PtCoO₂(0001)/TiO₂(101) [I4₁/amd] junction | r²SCAN+rVV10 | shortest nearest-neighbour distance across the interface: 1.95 angstrom | interface dipole Δ: -0.415 eV
Pt(111)/Y₂SiO₅(11-1) junction | r²SCAN+rVV10 | shortest nearest-neighbour distance across the interface: 2.05 angstrom | interface dipole Δ: 1.70 eV
Be(0001)/cubic LaAlO₃(110) junction, lattice match 2 | r²SCAN+rVV10 | shortest nearest-neighbour distance across the interface: 1.59 angstrom | interface dipole Δ: 2.29 eV
P4/mmm TiAlN2(001) [rock salt (100)] on Fd-3m ZnCr2O4(100) | r²SCAN+rVV10 | shortest nearest-neighbour distance across the interface: 1.74 angstrom | interface dipole Δ: -3.53 eV
Sc₂O₃(100)/SiC₂N₄(100) junction | r²SCAN+rVV10 | shortest nearest-neighbour distance across the interface: 1.59 angstrom
FeRh(110)/Cu₃VS₄(110) junction | r²SCAN+rVV10 | shortest nearest-neighbour distance across the interface: 2.26 angstrom | interface dipole Δ: -0.737 eV
P63/mmc Ti3AlC2(0001) on C2/c Y2MoO6(010) | r²SCAN+rVV10 | shortest nearest-neighbour distance across the interface: 2.00 angstrom | interface dipole Δ: -0.0229 eV
TiN(100)/Mg₂NF(001) junction | r²SCAN+rVV10 | shortest nearest-neighbour distance across the interface: 2.09 angstrom | interface dipole Δ: 1.24 eV
Cd(0001)/NaErS₂(0001) junction | r²SCAN+rVV10 | shortest nearest-neighbour distance across the interface: 2.85 angstrom | interface dipole Δ: 1.97 eV
BaZrO₃(100)/PdP₂O₆(010) junction | r²SCAN+rVV10 | shortest nearest-neighbour distance across the interface: 2.24 angstrom
P-6m2 MoC(11-20) on R-3c Al2O3(01-12) | r²SCAN+rVV10 | shortest nearest-neighbour distance across the interface: 2.13 angstrom | interface dipole Δ: 0.340 eV
MoSi₂(101)/La₂O₂Te(101) junction | r²SCAN+rVV10 | shortest nearest-neighbour distance across the interface: 3.05 angstrom | interface dipole Δ: 2.06 eV